corundum (Al2O3), (C(Al) + Mg(Al)) complex by HSE06 → E_bind for Fermi energy at the valence band edge (> 0 is attractive) 0.62 eV, E_bind for Fermi energy at mid-gap (> 0 is attractive) 0.82 eV, E_bind for neutral defects (> 0 is attractive) 4.88 eV
MgMnBr4 (space group P2/m) by r2SCAN+U+rVV10 → monolayer strain on release from the crystal 0.0 %, bulk layer spacing d 6.26 Å, d_min (interlayer, atom to atom) 3.92 Å
Cd3TeS2 (space group Fdd2), Cd vacancy, site 16b at 0.02 0.08 0.51 by HSE06 → transition level (2+/0) above E_v 0.41 eV, transition level (2+/0) below E_c 1.26 eV, acceptor level (0/-) above E_v 0.94 eV, acceptor level (0/-) below E_c 0.74 eV, double acceptor level (-/2-) above E_v 0.98 eV, double acceptor level (-/2-) below E_c 0.69 eV
vanadium fluoride VF4 (space group I4/mmm) by r2SCAN+U+rVV10 → layer thickness between outermost atomic planes 3.45 Å, monolayer strain on release from the crystal 0.0 %, bulk layer spacing d 3.98 Å, d_min (interlayer, atom to atom) 2.76 Å
cadmium beryllium sulfide Cd4BeS5 (space group I-4), Al(Be) by HSE06 → donor level (+/0) above E_v 2.56 eV, donor level (+/0) below E_c 0.03 eV
As2SO6 (space group P21212), interstitial As, in the growth that favours it most by r2SCAN+rVV10 with HSE06 band edges (remark: further charges may be stable) → formation energy in the +3 charge state with the Fermi level at the valence band maximum -2.35 eV, formation energy in the +2 charge state with the Fermi level at the valence band maximum -1.06 eV, formation energy in the +1 charge state with the Fermi level at the valence band maximum 0.35 eV, formation energy in the 0 charge state with the Fermi level at the valence band maximum 3.18 eV, formation energy in the -1 charge state with the Fermi level at the valence band maximum 6.35 eV, formation energy in the -2 charge state with the Fermi level at the valence band maximum 9.78 eV
KAlH4P4O14(010) (space group P-1), outermost layer a half-occupied layer of KH2, subsurface O by r2SCAN+rVV10 → perpendicular relaxation of the outermost potassium atoms away from the slab's central plane -0.45 Å
ordered zinc-blende Si0.5Ge0.5 (space group F-43m), interstitial argon diffusion, net charge 0 by r²SCAN → ΔE_m for 3D migration 1.36 eV